Simulation summary

At the HSE06 level, PbFCl-type ZrOS shows a calculated least direct gap of 1.60 eV, a density of 5.68 g/cm³ and an energy above competing phases of 27 meV/atom. Measurements on ZrOS (phase not stated) find a density of 4.87 g/cm³.
According to PBE, C1 Mo2 Nd1 Si2 (P4/mmm) (treated as non-magnetic) has a shear modulus of 94 GPa and a Young's modulus of 239 GPa.
According to r²SCAN, F2 Li1 Lu1 O1 (Cmcm) has a volume of 11.2 Å³ per atom.
According to r2SCAN+U, Cs2RbCeI6 (I4/m) has a density of 3.83 g/cm³ and an energy above competing phases of 25 meV/atom.
According to HSE06, TlSbO3 (Fd-3m) has a calculated least direct gap of 1.36 eV.
At the HSE06 with spin-orbit coupling level, NaNpGeO6 (P312) shows a calculated band gap of 2.61 eV.
At the r2SCAN+rVV10 level, Ac1 Cs1 O2 (R-3m) shows a volume of 22.5 Å³ per atom.
At the HSEsol level, Br3 Cd1 Rb1 (Pnma) shows a calculated least direct gap of 4.17 eV, a density of 4.71 g/cm³ and an energy above competing phases of -12 meV/atom. In the lab, Br3 Cd1 Rb1 (Pnma) shows a density of 4.68 g/cm³ (NH4CdCl3 type).